Calculations on H at an interstitial site adjacent to N at an interstitial site in m-HfO2 (overall spin moment 0 μB when the defect charge is 0, 1 μB when it is -1) with HISS (remark: a lower electronic state was found; one charge is never the lowest (negative U); the host also self-traps holes; such barriers missed their lab check, and real ones can be far lower) yield a ΔE_b for hole capture, q = -1 (classical, from potential energy curves along the configuration coordinate) of 0.28 eV.